Computed values

crystal & symmetry & theory & formation energy [eV per atom] \\
\hline
rhombohedral GaAlO3 & R3c & DFT-PBEsol & -2.51 \\
BaAl2As2 & R-3m & DFT-PBEsol & -0.63 \\
TaNb5 & Cmmm & PET-OMat-S (machine-learned potential) & 0.00 \\
hexagonal ZrHfN2 & P-6m2 & DFT (LDA) & -2.19 \\